(SF3)(BF4) [Pnma], element: S
functional: BSE on r2SCAN
BSE depth of the lowest-energy S K-edge XAS peak below the CBM: 7.5 eV
S K-edge linear dichroism: 2.02 Mb